Compound & Space group & System & Functional & Remark & Result \\
\hline
MoNiGa intermetallic & #74 & - & r²SCAN & - & density of states within about 0.2 eV of the Fermi level 0.533 states/eV per atom; Drude plasma energy (mean over directions) 3.465 eV; resistivity times mean free path, ρλ (mean over directions) 15.37 10⁻¹⁶ Ω m² \\
Hf$_3$Pt$_2$SSe$_9$ & #156 & uniaxial strain ∥ [1$\bar{1}$00]: -1% & RS-DDH+SOC & - & calculated band gap 0.54 eV \\
InBPSb & #160 & - & optB86b-vdW & - & density of states within about 0.2 eV of the Fermi level 0.247 states/eV per atom \\
ZrVRu2 & P4/mmm & - & AM05 & - & density of states within about 0.4 eV of the Fermi level 1.246 states/eV per atom; spin polarisation near the Fermi level 32.81 %; largest spin moment on one atom 0.649 μB \\
mercury zinc telluride HgZnTe$_2$ & #122 & P = 4.5 GPa & LDA & - & lowest optical phonon at the zone centre (negative if imaginary) 15.41 cm⁻¹ \\
copper magnesium arsenide CuMgAs & #186 & - & HSEsol & - & bulk modulus 65 GPa \\
gold aluminum fluoride AuAlF$_6$ & #148 & - & SevenNet-0 (machine-learned potential) & - & lowest optical phonon at the zone centre (negative if imaginary) -66.01 cm⁻¹ \\
CdHgSnSiBi$_4$ & #82 & - & MS0 & doubtful: it includes the strain energy of another functional's geometry & energy of mixing from Hg2SnSiBi4 and Cd2SnSiBi4 in the I-4 structure 1.623 meV/atom \\
HfRu$_2$Ga intermetallic & #123 & - & PBEsol+SOC & - & density of states within about 0.2 eV of the Fermi level 0.590 states/eV per atom \\
Ga$_7$P$_3$N$_2$Sb$_2$ & #160 & - & r²SCAN & without LO-TO splitting & top optical phonon 616 cm⁻¹ \\
Cs$_3$H$_2$F & #164 & - & r²SCAN & - & energy of formation -1.13 eV per atom \\
HfZr$_2$ intermetallic & #189 & - & GAM & - & energy of formation 0.00 eV per atom \\